ωB97M-V/SMD//B3LYP-D4 gives the first transition state in the aqueous oxidation of the Si-Si bond of SiF-Si at a corner of a ten-atom cage cut from silicon and capped with H, as on a (111) face (a cluster model of silicon) by peracetic acid (3 further explicit waters, etchant at 1 mol/L, multistep oxidation; at this point: Si-O forms and H transfer) a Si-Si WBO (bond to leaving group) of 0.87, a q_IAO(central Si) of 0.66 e, a leaving Si atom charge (IAO) of 0.12 e and a WBI(Si–O, forming) of 0.21.
ωB97M-V/SMD//B3LYP-D4 predicts that the first intermediate in the aqueous cleavage of the Si-Si bond of SiH2(OH)-SiH2CH3 (a cluster model of carbon-doped silicon) by F⁻ (3 further explicit waters, etchant at 1 mol/L, associative path; at this point: adduct) has a Si-Si WBO (bond to leaving group) of 0.94, a q_IAO(central Si) of 0.89 e, a leaving Si atom charge (IAO) of 0.54 e and a Si-F Wiberg bond order (new bond) of 0.33.
ωB97M-V/SMD//B3LYP-D4 predicts that the first transition state in the aqueous oxidation of the Si-Si bond of SiF2-Si on an edge of a ten-atom cage cut from silicon and capped with H, as on a (100) face (a cluster model of silicon) by H2O2 (3 further explicit waters, etchant at 1 mol/L, multistep oxidation; at this point: Si-O forms and H transfer) has a Si-Si WBO (bond to leaving group) of 0.90, a q_IAO(central Si) of 1.19 e, a leaving Si atom charge (IAO) of -0.04 e and a WBI(Si–O, forming) of 0.35.
ωB97M-V/SMD//B3LYP-D4 predicts that the second transition state in the aqueous oxidation of the Si-Si bond of SiH2(OH)-Si(GeH3)3 (a cluster model of SiGe) by peracetic acid (3 further explicit waters, etchant at 1 mol/L, multistep oxidation; at this point: Si-O forms, Si-Si breaks and O-O breaks) has a Si-Si WBO (bond to leaving group) of 0.75, a q_IAO(central Si) of 1.02 e and a leaving Si atom charge (IAO) of -0.09 e.
ωB97M-V/SMD//B3LYP-D4 predicts that the second transition state in the aqueous cleavage of the Si-Si bond of Si(OH)-Si under the dimer of a nine-atom cage cut from Si(100) and capped with H (a cluster model of silicon) by OH⁻ (3 further explicit waters, etchant at 1 mol/L, associative path; at this point: Si-Si breaks) has a Si-Si WBO (bond to leaving group) of 0.32, a q_IAO(central Si) of 0.98 e and a leaving Si atom charge (IAO) of -0.24 e.
ωB97M-V/SMD//B3LYP-D4 predicts that the first transition state in the aqueous oxidation of the Si-Si bond of Si(SiH3)(CH3)(OH)-SiH3 (a cluster model of silicon with carbon) by peracetic acid (3 further explicit waters, etchant at 1 mol/L, multistep oxidation; at this point: Si-O forms) has a Si-Si WBO (bond to leaving group) of 0.87, a q_IAO(central Si) of 0.92 e, a leaving Si atom charge (IAO) of 0.25 e and a WBI(Si–O, forming) of 0.24.
ωB97M-V/SMD//B3LYP-D4 predicts that the second transition state in the aqueous oxidation of the Si-Si bond of SiH2(OH)-SiH3 (a cluster model of silicon) by H2O2 (3 further explicit waters, etchant at 1 mol/L, multistep oxidation; at this point: 2 H transfers) has a Si-Si WBO (bond to leaving group) of 0.95, a q_IAO(central Si) of 0.86 e and a leaving Si atom charge (IAO) of 0.32 e.
ωB97M-V/SMD//B3LYP-D4 predicts that the intermediate in the aqueous cleavage of the Si-Si bond of SiH(SiH3)(OH)-SiH3 (a cluster model of silicon) by water (helped by H3PO4) (3 further explicit waters, etchant at 1 mol/L, associative path; at this point: adduct) has a Si-Si WBO (bond to leaving group) of 0.93, a q_IAO(central Si) of 0.82 e and a leaving Si atom charge (IAO) of 0.30 e.
ωB97M-V/SMD//B3LYP-D4 predicts that the first intermediate in the aqueous cleavage of the Si-Si bond of Si(OSiH3)3-SiH3 (a cluster model of silicon under its native oxide) by HF (3 further explicit waters, etchant at 1 mol/L, associative path; at this point: adduct) has a Si-Si WBO (bond to leaving group) of 0.88, a q_IAO(central Si) of 1.53 e, a leaving Si atom charge (IAO) of 0.29 e and a Si-F Wiberg bond order (new bond) of 0.45.
ωB97M-V/SMD//B3LYP-D4 predicts that the first transition state in the aqueous oxidation of the Si-Si bond of SiH2(SiH3)-SiH3 (a cluster model of silicon) by H2O2 with NH3 (3 further explicit waters, etchant at 1 mol/L, its parts already together, multistep oxidation; at this point: Si-O forms and H transfer) has a Si-Si WBO (bond to leaving group) of 0.99, a q_IAO(central Si) of 0.28 e, a leaving Si atom charge (IAO) of 0.39 e and a WBI(Si–O, forming) of 0.16.
ωB97M-V/SMD//B3LYP-D4 gives the intermediate in the aqueous oxidation of the Si-Si bond of Si(SiH3)(CH3)(OH)-SiH3 (a cluster model of silicon with carbon) by H2O2 (3 further explicit waters, etchant at 1 mol/L, multistep oxidation; at this point: adduct) a Si-Si WBO (bond to leaving group) of 0.85, a q_IAO(central Si) of 1.05 e and a leaving Si atom charge (IAO) of 0.27 e.
ωB97M-V/SMD//B3LYP-D4 predicts that the intermediate in the aqueous oxidation of the Si-Si bond of Si(SiH3)(OH)F-SiH3 (a cluster model of silicon) by peracetic acid (3 further explicit waters, etchant at 1 mol/L, multistep oxidation; at this point: adduct) has a Si-Si WBO (bond to leaving group) of 0.91, a q_IAO(central Si) of 1.12 e and a leaving Si atom charge (IAO) of 0.31 e.
ωB97M-V/SMD//B3LYP-D4 predicts that the first intermediate in the aqueous cleavage of the Si-Si bond of SiF2-Si on an edge of a ten-atom cage cut from silicon and capped with H, as on a (100) face (a cluster model of silicon) by F⁻ (3 further explicit waters, etchant at 1 mol/L, associative path; at this point: adduct) has a Si-Si WBO (bond to leaving group) of 0.89, a q_IAO(central Si) of 1.25 e and a leaving Si atom charge (IAO) of -0.04 e.
ωB97M-V/SMD//B3LYP-D4 gives the first transition state in the aqueous oxidation of the Si-Si bond of Si(OSiH3)(SiH3)2-SiH3 (a cluster model of silicon under its native oxide) by HO2⁻ (3 further explicit waters, etchant at 1 mol/L, multistep oxidation; at this point: Si-O forms) a Si-Si WBO (bond to leaving group) of 0.94, a q_IAO(central Si) of 0.48 e and a leaving Si atom charge (IAO) of 0.43 e.
ωB97M-V/SMD//B3LYP-D4 gives the second transition state in the aqueous oxidation of the Si-Si bond of SiH2(OH)-SiH2F (a cluster model of silicon) by H2O2 (3 further explicit waters, etchant at 1 mol/L, multistep oxidation; at this point: Si-O forms, Si-Si breaks, O-O breaks and 2 H transfers) a Si-Si WBO (bond to leaving group) of 0.71, a q_IAO(central Si) of 0.74 e, a leaving Si atom charge (IAO) of 1.07 e and a WBI(Si–O, forming) of 0.14.
ωB97M-V/SMD//B3LYP-D4 predicts that the intermediate in the aqueous oxidation of the Si-Si bond of SiH2(OH)-SiH2OH (a cluster model of silicon) by peracetic acid (3 further explicit waters, etchant at 1 mol/L, multistep oxidation; at this point: adduct) has a Si-Si WBO (bond to leaving group) of 0.88, a q_IAO(central Si) of 0.88 e and a leaving Si atom charge (IAO) of 0.76 e.
ωB97M-V/SMD//B3LYP-D4 gives the second transition state in the aqueous oxidation of the Si-Si bond of SiF3-SiH3 (a cluster model of silicon) by HO2⁻ (3 further explicit waters, etchant at 1 mol/L, multistep oxidation; at this point: 2 H transfers) a Si-Si WBO (bond to leaving group) of 0.90, a q_IAO(central Si) of 1.65 e and a leaving Si atom charge (IAO) of 0.29 e.
ωB97M-V/SMD//B3LYP-D4 predicts that the intermediate in the aqueous cleavage of the Si-Si bond of SiH(SiH3)2-SiH3 (a cluster model of silicon) by water (helped by H3PO4) (3 further explicit waters, etchant at 1 mol/L, associative path; at this point: adduct) has a Si-Si WBO (bond to leaving group) of 0.75, a q_IAO(central Si) of 0.34 e, a leaving Si atom charge (IAO) of 0.15 e and a Si-O Wiberg bond order (new bond) of 0.33.
ωB97M-V/SMD//B3LYP-D4 predicts that the first transition state in the aqueous cleavage of the Si-Si bond of Si(SiH3)(CH3)(OH)-SiH3 (a cluster model of silicon with carbon) by HF (3 further explicit waters, etchant at 1 mol/L, associative path; at this point: Si-F forms and 2 H transfers) has a Si-Si WBO (bond to leaving group) of 0.91, a q_IAO(central Si) of 1.03 e, a leaving Si atom charge (IAO) of 0.31 e and a WBI(Si–F, forming) of 0.24.
ωB97M-V/SMD//B3LYP-D4 predicts that the first intermediate in the aqueous cleavage of the Si-Si bond of SiH2(OH)-Si(GeH3)3 (a cluster model of SiGe) by OH⁻ (3 further explicit waters, etchant at 1 mol/L, associative path; at this point: adduct) has a Si-Si WBO (bond to leaving group) of 0.87, a q_IAO(central Si) of 0.95 e and a leaving Si atom charge (IAO) of -0.11 e.
ωB97M-V/SMD//B3LYP-D4 gives the second intermediate in the aqueous cleavage of the Si-Si bond of Si(SiH3)2F-SiH3 (a cluster model of silicon) by F⁻ (3 further explicit waters, etchant at 1 mol/L, associative path; at this point: with the bond broken and a new group on the center) a Si-Si WBO (bond to leaving group) of 0.14, a q_IAO(central Si) of 1.10 e and a leaving Si atom charge (IAO) of -0.25 e.
ωB97M-V/SMD//B3LYP-D4 predicts that the first transition state in the aqueous cleavage of the Si-Si bond of Si(OH)-Si across the dimer of a nine-atom cage cut from Si(100) and capped with H (a cluster model of silicon) by OH⁻ (3 further explicit waters, etchant at 1 mol/L, direct path with no adduct; at this point: Si-O forms and Si-Si breaks) has a Si-Si WBO (bond to leaving group) of 0.88, a q_IAO(central Si) of 0.63 e, a leaving Si atom charge (IAO) of -0.03 e and a WBI(Si–O, forming) of 0.10.
ωB97M-V/SMD//B3LYP-D4 gives the first transition state in the aqueous cleavage of the Si-Si bond of SiH(GeH3)(SiH3)-SiH3 (a cluster model of SiGe) by OH⁻ (3 further explicit waters, etchant at 1 mol/L, associative path; at this point: Si-O forms) a Si-Si WBO (bond to leaving group) of 0.99, a q_IAO(central Si) of 0.20 e, a leaving Si atom charge (IAO) of 0.40 e and a WBI(Si–O, forming) of 0.14.
ωB97M-V/SMD//B3LYP-D4 gives the first transition state in the aqueous cleavage of the Si-Si bond of SiH(SiH3)(OH)-SiH3 (a cluster model of silicon) by HF2⁻ (3 further explicit waters, etchant at 1 mol/L, associative path; at this point: Si-F forms and 2 H transfers) a Si-Si WBO (bond to leaving group) of 0.89, a q_IAO(central Si) of 0.79 e, a leaving Si atom charge (IAO) of 0.26 e and a WBI(Si–F, forming) of 0.19.